DFT results

Ba2SrLaS4 (P2/m) by r2SCAN+rVV10 -> reflectance at a wavelength of 450 nm 12 %, reflectance at a wavelength of 550 nm 7 %, reflectance at a wavelength of 633 nm 5 %, reflectance at a wavelength of 650 nm 5 %
CaCr2O4 (Cmcm) by r2SCAN+U -> size of the Cr NMR quadrupolar coupling CQ 19.5 MHz, highest nuclear quadrupole resonance frequency of chromium 9.88 MHz
PtIr3Sr2Ge4 (P-4m2) by r²SCAN -> shear modulus μ 35.2 GPa, Young's modulus 96.9 GPa, Poisson's ratio 0.38, ρ 10.9 g/cm³, bulk modulus 132 GPa, universal anisotropy factor AU 0.94
KRb12O7 (R-3) by r2SCAN+rVV10 -> number of 4p electrons per rubidium atom in filled states 6.0, occupied Rb 4p band centre relative to EF -11.06 eV, number of 3p electrons per potassium atom in filled states 6.0, occupied K 3p band centre relative to EF -13.50 eV, number of 2p electrons per oxygen atom in filled states 5.3, occupied O 2p band centre relative to EF -0.62 eV
YBC (C2/m) by r²SCAN -> Drude plasma energy ħΩ_p 4.06 eV, rms Fermi velocity ⟨v_F²⟩^(1/2) 6.54 ×10⁵ m/s, product of resistivity and mean free path 20.3 ×10⁻¹⁶ Ω m², minimum plasma energy ħω_p 3.33 eV, maximum plasma frequency 5.13 eV, resistivity × MFP along the best axis 14.0 ×10⁻¹⁶ Ω m²
SbP2 (C2/m) by r2SCAN+rVV10 -> real permittivity ε′ at 633 nm 12, absorptive part ε2 of the complex permittivity for 633 nm light 12
PtPdNiHf (Pmmm) by r²SCAN -> lightness in the CIE L*a*b* color space 82, CIELAB a* 1, CIELAB yellow-blue coordinate b* 0.00, chroma C* 1
V-phase Al5Cu6Mg2 by r²SCAN -> DOS at the Fermi level 0.23 per eV per atom
HfOSe (P2_13) by r2SCAN shifted to the HSE06 gap -> energy at which direct absorption first reaches 10 per micrometre 4.21 eV, direct optical absorption coefficient α at λ = 589 nm 0.00 per μm, ideal solar conversion efficiency of a 0.5 micron thick PV cell without phonon-assisted absorption 0.0 %
SnGeTe2 (R3m) by r2SCAN+rVV10 -> ratio of bulk modulus to shear modulus 1.75, longitudinal sound velocity vL 2.83 km/s, S-wave velocity VS 1.61 km/s, average acoustic velocity 1.79 km/s, Debye temperature θD 169 K, κL,min 0.34 W/m-K
RhTa2Zr2 (I4/mmm) by r²SCAN -> orbital-resolved DOS at EF for Zr 4d (eV⁻¹ per Zr atom) 0.84, orbital-resolved DOS at EF for Ta 5d (eV⁻¹ per Ta atom) 0.99, orbital-resolved DOS at EF for Rh 4d (eV⁻¹ per Rh atom) 0.45
SnRh2S3 (P-3m1) by r²SCAN -> real permittivity ε′ at 633 nm 6.9, absorptive part ε2 of the complex permittivity for 633 nm light 17
Al6CoSr (P4/mmm) by r²SCAN -> bulk modulus K 79 GPa
La4Rh2Ag5 (P2/m) by r²SCAN -> number of 4d electrons per silver atom in filled states 9.8, occupied Ag 4d band centre relative to EF -4.98 eV
CdMgBaBr6 (P-31c) by r2SCAN + SOC -> Eg (r2SCAN+SOC) 4.07 eV
CuK2Cs4Si2O8 (P4_2/mnm) by r2SCAN+U -> number of 3p electrons per silicon atom in filled states 0.9, VBM-referenced center of mass of the occupied Si 3p partial DOS -3.65 eV, number of 2p electrons per oxygen atom in filled states 5.2, VBM-referenced center of mass of the occupied O 2p partial DOS -2.29 eV
AgLiCl2 (P-4m2) by HSE06 -> calculated minimum direct band gap 4.07 eV, calculated band gap with SOC 4.00 eV
BiZnAu5 (P4/mmm) by HSE06 -> calculated band gap 0.00 eV
CrSbTe4 (C2/m) by r2SCAN+rVV10 -> elastic modulus c11 64.0 GPa, elastic modulus c12 23.4 GPa, elastic modulus c13 34.1 GPa, elastic modulus c22 68.9 GPa, elastic modulus c23 42.6 GPa, elastic modulus c33 59.7 GPa
FrRbNaSb (P-3m1) by r2SCAN+rVV10 -> number of 4p electrons per rubidium atom in filled states 6.0, VBM-referenced center of mass of the occupied Rb 4p partial DOS -12.01 eV, number of 5s electrons per antimony atom in filled states 1.8, VBM-referenced center of mass of the occupied Sb 5s partial DOS -7.19 eV, number of 5p electrons per antimony atom in filled states 4.7, VBM-referenced center of mass of the occupied Sb 5p partial DOS -0.40 eV
RbBeUS4 (P21/m) by HSE06 -> calculated minimum direct band gap 1.01 eV
Au3Ag (Cmmm) by r²SCAN -> volume 17.4 Å³ per atom
V3LiOF11 (P2_1) by r2SCAN+U+rVV10 -> average partial charge on lithium by Bader partitioning 0.92 e, average partial charge on vanadium by Bader partitioning 2.40 e, average partial charge on oxygen by Bader partitioning -0.94 e, average partial charge on fluorine by Bader partitioning -0.65 e
FrClO4 (P4_2/nmc) by r²SCAN -> E(VB) − E(VB−1) 0.00 eV